Relaxed structures from a DFT study of the aqueous cleavage of the Si-O bond of Si(OH)F2-OSiH3 (a cluster model of SiO2) by water; no further explicit waters

They can include metastable forms and fragments. Learned potentials proposed many of the starting structures.

The reactants' complex (2 F, 6 H, 3 O and 2 Si atoms, singlet), relaxed in B3LYP-D4 in a continuum of water:
13
pbc="F F F"
O -1.238 -1.489 0.069
Si -1.679 -0.013 -0.352
F -2.076 0.053 -1.903
F -3.048 0.316 0.404
O -0.621 1.147 -0.07
Si 0.769 1.841 0.498
O 1.267 -2.257 -0.03
H -0.278 -1.785 0.013
H 0.437 2.641 1.698
H 1.736 0.773 0.841
H 1.314 2.708 -0.569
H 1.584 -2.372 -0.941
H 1.834 -1.561 0.342

The products' complex (2 F, 6 H, 3 O and 2 Si atoms, singlet), relaxed in B3LYP-D4 in a continuum of water:
13
pbc="F F F"
O 1.068 0.528 1.418
Si -0.236 -0.152 2.044
F -0.117 -1.749 2.099
F -0.307 0.272 3.583
O 1.103 0.743 -1.219
Si 0.181 -0.275 -2.176
O -1.57 0.271 1.244
H 1.142 0.646 0.43
H -0.133 -1.416 -1.291
H -1.056 0.409 -2.619
H 0.96 -0.718 -3.356
H -2.422 -0.167 1.406
H 1.385 1.606 -1.563

An intermediate (2 F, 6 H, 3 O and 2 Si atoms, singlet), relaxed in B3LYP-D4 in a continuum of water:
13
pbc="F F F"
O 1.557 1.298 -0.608
Si 0.509 -0.42 -0.592
F 1.901 -1.12 -0.144
F -0.341 -1.854 -0.607
O -0.331 0.3 0.604
Si -1.626 -0.026 1.58
O 0.314 -0.063 -2.183
H 1.905 1.581 0.255
H -1.35 -1.216 2.42
H -2.837 -0.263 0.76
H -1.827 1.161 2.441
H 2.301 1.349 -1.234
H -0.174 -0.727 -2.692

An intermediate (2 F, 6 H, 3 O and 2 Si atoms, singlet), relaxed in B3LYP-D4 in a continuum of water:
13
pbc="F F F"
O -0.414 1.33 0.432
Si -1.007 -0.173 0.741
F -2.165 0.294 1.842
F -2.08 -0.787 -0.308
O 0.358 -0.664 -0.614
Si 1.431 0.382 -1.44
O -0.246 -1.274 1.694
H -0.817 2.069 0.912
H 0.651 1.342 -2.241
H 2.316 1.042 -0.465
H 2.199 -0.532 -2.314
H -0.656 -1.412 2.562
H 0.432 -1.616 -0.802
